At the DD-PBE0 on HSE06 geometries level, a C dopant on a N site neighboring a C dopant on a B site (C_{N}–C_{B}) in hexagonal BN (at the measured lattice, charge +1, spin 1/2, about C2v symmetry, nucleus: N with 1 C at 1.36 Å and 2 B at 1.48 to 1.51 Å, 2.41 Å from the atom with the most spin, mean of 2 alike) shows an isotropic ¹⁴N hfcc of 2.96 MHz, a dipolar hyperfine coupling T of ¹⁴N (A∥ = A_iso + 2T) of 3.96 MHz, a ¹⁴N NQCC of 1.78 MHz and a N↑ − N↓ in the atom's Voronoi cell of 0.072 electrons. According to HSE06, an Y dopant on an Al site neighboring an Y dopant on an Al site (Y_{Al}–Y_{Al}) in w-AlN (charge -1, spin 1/2, about Cs symmetry, nucleus: N with 3 Al at 1.82 to 1.86 Å and 1 Y at 2.17 Å, 2.17 Å from the atom with the most spin, mean of 2 alike) has an isotropic ¹⁴N hfcc of 13.3 MHz, a dipolar hyperfine coupling T of ¹⁴N (A∥ = A_iso + 2T) of 0.99 MHz, a ¹⁴N NQCC of -1.31 MHz, an asymmetry parameter η of 0.26, a N↑ − N↓ in the atom's Voronoi cell of 0.035 electrons and a local s-channel spin population (PAW-sphere projection) of 0.004 electrons. According to PBEsol on HSE06 geometries, a Mn dopant on a Ga site neighboring an As dopant on a N site (Mn_{Ga}–As_{N}) in hexagonal GaN (charge 0, spin 2, about C3v symmetry, nucleus: N with 3 Ga at 1.92 to 1.93 Å and 1 Mn at 1.99 Å, 1.99 Å from the atom with the most spin, mean of 3 alike) has an isotropic ¹⁴N hfcc of 0.62 MHz, a dipolar hyperfine coupling T of ¹⁴N (A∥ = A_iso + 2T) of -0.23 MHz, a ¹⁴N NQCC of -1.07 MHz and a N↑ − N↓ in the atom's Voronoi cell of 0.087 electrons. At the HSE06 level, F at an interstitial site neighboring a N dopant on an O site (F_{i}–N_{O}) in monoclinic ZrO2 [#14] (charge -1, spin 1/2, on the O site with 3 Zr at a mean 2.09 Å, about C1 symmetry, nucleus: N with 3 Zr at 2.12 to 2.18 Å and 1 F at 2.16 Å, part of the defect and with the most spin) (remark: this charge is never the stable one) shows an isotropic ¹⁴N hfcc of 25.9 MHz, a dipolar hyperfine coupling T of ¹⁴N (A∥ = A_iso + 2T) of 37.2 MHz, a ¹⁴N NQCC of 5.29 MHz, an asymmetry parameter η of 0.06, a N↑ − N↓ in the atom's Voronoi cell of 0.801 electrons and a local s-channel spin population (PAW-sphere projection) of 0.019 electrons. At the DD-PBE0 on HSE06 geometries level, N on O's site next to N on O's site in HfZrO4 [Pc] (polar orthorhombic phase, Hf and Zr in alternate (001) planes, charge +3, spin 1/2, on the O site with 2 Hf and 1 Zr at a mean 2.11 Å and the O site with 2 Hf and 2 Zr at a mean 2.19 Å, about C1 symmetry, nucleus: N with 1 N at 1.17 Å, 1 Hf at 2.21 Å and 1 Zr at 2.26 Å, part of the defect, 1.17 Å from the atom with the most spin) shows an isotropic ¹⁴N hfcc of -0.81 MHz, a dipolar hyperfine coupling T of ¹⁴N (A∥ = A_iso + 2T) of 18.5 MHz, a ¹⁴N NQCC of 4.58 MHz and a N↑ − N↓ in the atom's Voronoi cell of 0.311 electrons.